Computed values

optB88-vdW//rev-vdW-DF2 run on the reaction IrH(CO)3* + H* → Ir(CO)3* + H2* on Ir(111) (remark: this method puts whole depositions too far uphill) finished: energy of reaction with all species adsorbed separately = 0.71 eV
RPBE//rev-vdW-DF2 run on the reaction Ru(EtCp)* + O* → Ru* + cyclo[C(CH2CH3)CHCH(O)CHCH]* on Ru(10-11) (remark: this method puts whole depositions too far uphill) finished: energy of reaction with all species adsorbed separately = 1.75 eV
rev-vdW-DF2 run on the reaction SiHF2* → SiHF* + F* on Mo/Si-terminated tetragonal MoSi2(110) (remark: not checked against measurements) finished: energy of reaction with all species adsorbed separately = 0.33 eV
HSE06-D3(BJ)//r2SCAN+rVV10 run on a-HfO2 with an OH site density of 6.7 sites/nm², reaction AsH3 → AsH2* + H*, 1.19 nm² periodic slab model (remark: not checked against measurements; one patch of a glass that a learned potential made) finished: energy of the adsorbed products relative to the separated reactants = 1.22 eV
r2SCAN+rVV10//rev-vdW-DF2 run on Mo(CH2CHCH2)(CO)2(ads) → Mo(CH2CHCH2)(CO)(ads) + CO(ads) on Mo(110) (remark: this method puts whole depositions too far uphill) finished: energy of reaction with all species adsorbed separately = 0.08 eV
optB88-vdW//rev-vdW-DF2 run on reaction Ti(N(CH3)2)2* + H* → Ti(N(CH3)2)* + HN(CH3)2* on Al-terminated γ-TiAl(110) (remark: this method puts whole depositions too far uphill) finished: energy of reaction with all species adsorbed separately = 1.14 eV
optB88-vdW//rev-vdW-DF2 run on the reaction cyclo[C(CHCH3)CHCHCHCH]* → cyclo[C(CHCH2)CHCHCHCH]* + H* on Al/Ir-terminated IrAl(110) (remark: not checked against measurements) finished: energy of reaction with all species adsorbed separately = -0.31 eV
optB88-vdW//rev-vdW-DF2 run on AlClI* dissociation to AlCl* + I* on the Al3Sc(111) surface exposing both Al and Sc (remark: this method puts whole depositions too far uphill) finished: energy of reaction with all species adsorbed separately = -0.20 eV